Calculated properties

HfTi6Mn2 (C2/m) by r²SCAN → 5d orbital population per Hf atom (occupied states) 3.2, occupied Hf 5d band center relative to the Fermi level -1.95 eV, 3d orbital population per Ti atom (occupied states) 2.9, occupied Ti 3d band center relative to the Fermi level -1.46 eV, 3d orbital population per Mn atom (occupied states) 6.1, occupied Mn 3d band center relative to the Fermi level -1.51 eV
Sc2Rh5B4 (Fmmm) by r²SCAN → 3d orbital population per Sc atom (occupied states) 1.6, occupied Sc 3d band center relative to the Fermi level -2.52 eV, 4d orbital population per Rh atom (occupied states) 8.2, occupied Rh 4d band center relative to the Fermi level -3.87 eV, 2p orbital population per B atom (occupied states) 2.4, occupied B 2p band center relative to the Fermi level -4.50 eV
SrCaCu4Al2 intermetallic (P-6m2, no. 187) by r²SCAN → 3d orbital population per Cu atom (occupied states) 9.8, occupied Cu 3d band center relative to the Fermi level -3.32 eV, 3p orbital population per Al atom (occupied states) 3.1, occupied Al 3p band center relative to the Fermi level -2.48 eV
LuRuB2 (Pnma) by r²SCAN → 2p orbital population per B atom (occupied states) 2.5, occupied B 2p band center relative to the Fermi level -4.17 eV
LuAlO3 perovskite by r²SCAN → 5d orbital population per Lu atom (occupied states) 1.2, occupied Lu 5d band center relative to the valence band maximum -2.76 eV, 4f orbital population per Lu atom (occupied states) 14, occupied Lu 4f band center relative to the valence band maximum -1.57 eV, 3p orbital population per Al atom (occupied states) 0.7, occupied Al 3p band center relative to the valence band maximum -3.79 eV
chromium oxide (CrO3) (Ama2, no. 40) by r2SCAN+rVV10 → 3d orbital population per Cr atom (occupied states) 3.9, occupied Cr 3d band center relative to the valence band maximum -3.74 eV, 2p orbital population per O atom (occupied states) 4.5, occupied O 2p band center relative to the valence band maximum -2.36 eV
IrAsTe4 (P2/m, no. 10) by r2SCAN+rVV10 → 5d orbital population per Ir atom (occupied states) 8.0, occupied Ir 5d band center relative to the Fermi level -3.18 eV, 4s orbital population per As atom (occupied states) 1.8, occupied As 4s band center relative to the Fermi level -11.18 eV, 4p orbital population per As atom (occupied states) 3.2, occupied As 4p band center relative to the Fermi level -4.34 eV
Ga7Sn intermetallic (I4/mmm, no. 139) by r²SCAN → 4s orbital population per Ga atom (occupied states) 1.3, occupied Ga 4s band center relative to the Fermi level -5.14 eV, 4p orbital population per Ga atom (occupied states) 1.8, occupied Ga 4p band center relative to the Fermi level -4.38 eV, 5s orbital population per Sn atom (occupied states) 1.4, occupied Sn 5s band center relative to the Fermi level -6.59 eV
TbNiGa2 (Cmcm) by r²SCAN → 5d orbital population per Tb atom (occupied states) 2.2, occupied Tb 5d band center relative to the Fermi level -2.47 eV, 3d orbital population per Ni atom (occupied states) 8.8, occupied Ni 3d band center relative to the Fermi level -2.00 eV, 4s orbital population per Ga atom (occupied states) 1.1, occupied Ga 4s band center relative to the Fermi level -6.63 eV
CsNa2PSe4 (I-42m, no. 121) by r2SCAN+rVV10 → 5p orbital population per Cs atom (occupied states) 6.0, occupied Cs 5p band center relative to the valence band maximum -7.50 eV, 3p orbital population per P atom (occupied states) 2.9, 4p orbital population per Se atom (occupied states) 4.8, occupied Se 4p band center relative to the valence band maximum -1.54 eV
scandium sulfide (Sc3S) (Cmcm, no. 63) by r²SCAN → 3d orbital population per Sc atom (occupied states) 2.0, occupied Sc 3d band center relative to the Fermi level -1.33 eV, 3p orbital population per S atom (occupied states) 4.7, occupied S 3p band center relative to the Fermi level -5.53 eV
Pt4GaAl (Cmcm) by r²SCAN → 5d orbital population per Pt atom (occupied states) 9.0, occupied Pt 5d band center relative to the Fermi level -3.70 eV, 4s orbital population per Ga atom (occupied states) 1.2, occupied Ga 4s band center relative to the Fermi level -7.65 eV, 4p orbital population per Ga atom (occupied states) 2.1, occupied Ga 4p band center relative to the Fermi level -5.08 eV
Sc12Cu5Bi intermetallic (Immm, no. 71) by r²SCAN → 3d orbital population per Sc atom (occupied states) 1.9, occupied Sc 3d band center relative to the Fermi level -1.35 eV, 3d orbital population per Cu atom (occupied states) 9.6, occupied Cu 3d band center relative to the Fermi level -3.63 eV, 6s orbital population per Bi atom (occupied states) 1.7, occupied Bi 6s band center relative to the Fermi level -11.80 eV
CuC8H16S4Br (I4, no. 79) by r2SCAN+rVV10 → 4p orbital population per Br atom (occupied states) 5.7, occupied Br 4p band center relative to the valence band maximum -2.57 eV
NaTlGeCl4 (P21/m, no. 11) by r2SCAN+rVV10 → 3p orbital population per Cl atom (occupied states) 5.5, occupied Cl 3p band center relative to the valence band maximum -2.06 eV
Y3Ni3Zn intermetallic (Cmcm, no. 63) by r²SCAN → 4d orbital population per Y atom (occupied states) 2.3, occupied Y 4d band center relative to the Fermi level -2.10 eV, 3d orbital population per Ni atom (occupied states) 8.9, occupied Ni 3d band center relative to the Fermi level -2.01 eV, 3d orbital population per Zn atom (occupied states) 9.9, occupied Zn 3d band center relative to the Fermi level -7.32 eV
vanadium ruthenium phosphide (VRu3P2) (Pmc21, no. 26) by r²SCAN → 3d orbital population per V atom (occupied states) 3.9, occupied V 3d band center relative to the Fermi level -1.95 eV, 4d orbital population per Ru atom (occupied states) 7.2, occupied Ru 4d band center relative to the Fermi level -3.11 eV, 3p orbital population per P atom (occupied states) 3.4, occupied P 3p band center relative to the Fermi level -5.63 eV
ErCo3Ga2 intermetallic (P6/mmm, no. 191) by r²SCAN → 4p orbital population per Ga atom (occupied states) 2.5, occupied Ga 4p band center relative to the Fermi level -3.71 eV
ZrBi intermetallic (P4/nmm, no. 129) by r2SCAN+rVV10 → 4d orbital population per Zr atom (occupied states) 3.1, occupied Zr 4d band center relative to the Fermi level -1.84 eV, 6s orbital population per Bi atom (occupied states) 1.7, occupied Bi 6s band center relative to the Fermi level -11.13 eV, 6p orbital population per Bi atom (occupied states) 3.5, occupied Bi 6p band center relative to the Fermi level -2.86 eV
K2BaCdBi2 intermetallic (Pmc21, no. 26) by r2SCAN+rVV10 → 6s orbital population per Bi atom (occupied states) 1.8, occupied Bi 6s band center relative to the valence band maximum -10.03 eV, 6p orbital population per Bi atom (occupied states) 4.7, occupied Bi 6p band center relative to the valence band maximum -1.25 eV
sodium bismuth sulfide (Na2BiS3) (P-1, no. 2) by r²SCAN → 6s orbital population per Bi atom (occupied states) 1.9, occupied Bi 6s band center relative to the valence band maximum -10.15 eV, 6p orbital population per Bi atom (occupied states) 2.3, 3p orbital population per S atom (occupied states) 4.8, occupied S 3p band center relative to the valence band maximum -1.95 eV
Nb2CoPt5 intermetallic (Amm2, no. 38) by r²SCAN → 4d orbital population per Nb atom (occupied states) 4.2, occupied Nb 4d band center relative to the Fermi level -3.59 eV, 3d orbital population per Co atom (occupied states) 7.7, occupied Co 3d band center relative to the Fermi level -2.59 eV, 5d orbital population per Pt atom (occupied states) 8.9, occupied Pt 5d band center relative to the Fermi level -4.17 eV
Cs4AuI2Br (P2/m, no. 10) by r2SCAN+rVV10 → 4p orbital population per Br atom (occupied states) 5.8, occupied Br 4p band center relative to the valence band maximum -1.34 eV
CuAg2Ga8 intermetallic (Immm, no. 71) by r²SCAN → 3d orbital population per Cu atom (occupied states) 9.6, occupied Cu 3d band center relative to the Fermi level -3.97 eV, 4d orbital population per Ag atom (occupied states) 9.7, occupied Ag 4d band center relative to the Fermi level -5.49 eV, 4s orbital population per Ga atom (occupied states) 1.2, occupied Ga 4s band center relative to the Fermi level -5.96 eV
Sc11Pt4Au9 intermetallic (Cmmm, no. 65) by r²SCAN → 3d orbital population per Sc atom (occupied states) 1.9, occupied Sc 3d band center relative to the Fermi level -2.56 eV, 5d orbital population per Pt atom (occupied states) 9.0, occupied Pt 5d band center relative to the Fermi level -3.83 eV, 5d orbital population per Au atom (occupied states) 9.6, occupied Au 5d band center relative to the Fermi level -5.01 eV
Zn(IO3)2·2H2O (P-1) by r2SCAN+rVV10 → 3d orbital population per Zn atom (occupied states) 9.9, occupied Zn 3d band center relative to the valence band maximum -3.77 eV, 1s orbital population per H atom (occupied states) 0.4, occupied H 1s band center relative to the valence band maximum -7.03 eV, 5p orbital population per I atom (occupied states) 2.2, occupied I 5p band center relative to the valence band maximum -4.98 eV
BiSeI (Pnma, no. 62) by r2SCAN+rVV10 → 6s orbital population per Bi atom (occupied states) 1.9, occupied Bi 6s band center relative to the valence band maximum -10.06 eV, 6p orbital population per Bi atom (occupied states) 2.3, 4p orbital population per Se atom (occupied states) 4.4, occupied Se 4p band center relative to the valence band maximum -1.98 eV, 5p orbital population per I atom (occupied states) 5.3
Mn3Cr3Sb2O16 (Cm, no. 8) by r2SCAN+U → 3d orbital population per Mn atom (occupied states) 4.8, occupied Mn 3d band center relative to the valence band maximum -4.66 eV, 3d orbital population per Cr atom (occupied states) 4.0, occupied Cr 3d band center relative to the valence band maximum -2.62 eV, 5s orbital population per Sb atom (occupied states) 0.7, occupied Sb 5s band center relative to the valence band maximum -8.91 eV
C12H18O2S (C2, no. 5) by r2SCAN+rVV10 → 3p orbital population per S atom (occupied states) 2.8, occupied S 3p band center relative to the valence band maximum -4.48 eV
Rb2ZrS4 (Pbca) by r2SCAN+rVV10 → 4p orbital population per Rb atom (occupied states) 6.0, occupied Rb 4p band center relative to the valence band maximum -10.41 eV, 4d orbital population per Zr atom (occupied states) 2.6, 3p orbital population per S atom (occupied states) 4.7, occupied S 3p band center relative to the valence band maximum -2.21 eV
Y2Rh5InGa2 intermetallic (P4/mbm, no. 127) by r²SCAN → 5p orbital population per In atom (occupied states) 2.1, occupied In 5p band center relative to the Fermi level -2.77 eV, 4s orbital population per Ga atom (occupied states) 1.1, occupied Ga 4s band center relative to the Fermi level -7.39 eV, 4p orbital population per Ga atom (occupied states) 2.1, occupied Ga 4p band center relative to the Fermi level -3.31 eV
niobium nitride (Nb5N6) (P63/mcm, no. 193) by r²SCAN → 4d orbital population per Nb atom (occupied states) 3.3, occupied Nb 4d band center relative to the Fermi level -4.62 eV, 2p orbital population per N atom (occupied states) 4.0, occupied N 2p band center relative to the Fermi level -5.44 eV